First-principles data

- monoclinic hafnium oxide, Ca-N pair (CaHf–NO), charge +2, at a 3-fold site of O, C1 symmetry, local vibrational mode: the 2nd highest of 2, an asymmetric O-N-O stretch: r²SCAN (remark: its lab check passed, but had no case like this) harmonic wavenumber shift Δν for ¹⁵N-for-¹⁴N substitution at the defect's nitrogen atom -15.6 cm-1, change in harmonic vibrational frequency on ¹⁸O labelling of one ¹⁶O lying 1.38 Å from the N of the defect -13.3 cm-1